DFT results

HSE06 gives TiSn2O6 in P42/mnm a calculated smallest valence-to-conduction band separation at the same k-point of 3.58 eV, a calculated band gap in the presence of spin-orbit coupling of 3.58 eV, a ρ of 6.15 g cm⁻³ and an E_hull (compound itself excluded from the hull) of 39 meV per atom.
HSE06 gives monoclinic La6Ac2O10NF in P2/m, No. 10 a calculated smallest valence-to-conduction band separation at the same k-point of 3.67 eV and a calculated band gap in the presence of spin-orbit coupling of 3.55 eV.
HSE06 gives trigonal LiBaTeI in P-3m1, No. 164 a calculated smallest valence-to-conduction band separation at the same k-point of 3.71 eV.
r²SCAN predicts that LuZn3AuO5 in R3m has a calculated smallest valence-to-conduction band separation at the same k-point of 1.75 eV and a calculated band gap in the presence of spin-orbit coupling of 0.99 eV.
r2SCANh predicts that rhombohedral CaSn2Ru(SO4)6 in R3, No. 146 has a calculated smallest valence-to-conduction band separation at the same k-point of 1.63 eV, a calculated band gap in the presence of spin-orbit coupling of 1.50 eV, a ρ of 3.19 g cm⁻³ and an E_hull (compound itself excluded from the hull) of 23 meV per atom.
HSE06 predicts that orthorhombic RbNbW2O9 in Cmm2, No. 35 has a calculated smallest valence-to-conduction band separation at the same k-point of 4.01 eV.
HSE06 predicts that tetragonal Zn4AlAsS4 in I-4, No. 82 has a calculated smallest valence-to-conduction band separation at the same k-point of 2.87 eV.
Experiment gives InAs (F-43m) a band gap of 0.35 eV (298 K). Experiment gives InAs (zinc blende, F-43m) a band gap of 0.36 eV. HSE06 gives 4H-InAs in P6_3mc, No. 186 a calculated smallest valence-to-conduction band separation at the same k-point of 0.45 eV and a calculated band gap in the presence of spin-orbit coupling of 0.32 eV.
HSE06 predicts that Chevrel-phase MgMo3Se4 in P-1, No. 2 has a calculated smallest valence-to-conduction band separation at the same k-point of 1.81 eV and a calculated band gap in the presence of spin-orbit coupling of 1.73 eV.
HSE06 predicts that trigonal Cd2SCl2 in P-3m1, No. 164 has a calculated smallest valence-to-conduction band separation at the same k-point of 3.11 eV.
HSE06 predicts that Na7O2(PO4) in P21 has a calculated smallest valence-to-conduction band separation at the same k-point of 3.67 eV.
HSE06 gives Li4Hg2Al2SiS9 in C2 a calculated smallest valence-to-conduction band separation at the same k-point of 3.23 eV.
HSE06 gives tetragonal MnAlN2 in I-42d, No. 122 a calculated smallest valence-to-conduction band separation at the same k-point of 0.81 eV.
HSE06 gives monoclinic (COS)(CO2)7 in P2_1, No. 4 a calculated smallest valence-to-conduction band separation at the same k-point of 6.40 eV.
HSE06 gives tetragonal Mn4VS5 in I4/m, No. 87 a calculated smallest valence-to-conduction band separation at the same k-point of 2.81 eV.
HSE06 predicts that orthorhombic W2MoCl6 in Cmce, No. 64 has a calculated smallest valence-to-conduction band separation at the same k-point of 3.83 eV.
HSE06 predicts that tetragonal Rb4LiSc2CuP4 in P-42m, No. 111 has a calculated smallest valence-to-conduction band separation at the same k-point of 2.30 eV and a calculated band gap in the presence of spin-orbit coupling of 2.06 eV.
HSE06 predicts that pyrochlore Y2Ge2O7 in Fd-3m, No. 227 has a calculated smallest valence-to-conduction band separation at the same k-point of 5.39 eV, a calculated band gap in the presence of spin-orbit coupling of 5.28 eV, a ρ of 5.97 g cm⁻³ and an E_hull (compound itself excluded from the hull) of 11 meV per atom.
HSE06 gives orthorhombic MgAl4GeN6 in Pmn2_1, No. 31 a calculated smallest valence-to-conduction band separation at the same k-point of 4.97 eV and a calculated band gap in the presence of spin-orbit coupling of 4.97 eV.
HSE06 gives tetragonal CsAl6O2N5 in I-42m, No. 121 a calculated smallest valence-to-conduction band separation at the same k-point of 3.25 eV.
In experiments on In2Ge2O7 (C2/m), the band gap is 4.43 eV. HSE06 predicts that thortveitite-type In2Ge2O7 in C2/m has a calculated smallest valence-to-conduction band separation at the same k-point of 3.86 eV.
HSE06 gives tetragonal ordered In0.5Al0.5Te in I4/mcm, No. 140 a calculated smallest valence-to-conduction band separation at the same k-point of 0.35 eV, a calculated band gap in the presence of spin-orbit coupling of 0.25 eV, a ρ of 5.33 g cm⁻³ and an E_hull (compound itself excluded from the hull) of 4 meV per atom.
In the lab, HfO2 (phase not stated) shows a smallest direct gap of 5.9 eV. HSE06 predicts that orthorhombic HfO2 in Pbca, No. 61 has a calculated smallest valence-to-conduction band separation at the same k-point of 5.66 eV.
HSE06 predicts that BaLa2ZnSe4S in I4/mcm has a calculated smallest valence-to-conduction band separation at the same k-point of 1.90 eV.